| Crystal | System | Method | Remark | net charge on O from ground-state IAO population analysis [e] |
|---|---|---|---|---|
| SiO2/Si(111) | O atom (bonded to 2 Si at 1.56 to 1.68 Å with an angle of 121°; 1.6 Å from the defect's centre; 4.3 Å into the amorphous SiO2 from the interface) at a Si dangling bond (backed by three O) (charge +1; 4.5 Å into the amorphous SiO2 from the interface) in a stack | HSE06 hybrid DFT | one small model of the interface | -0.86 |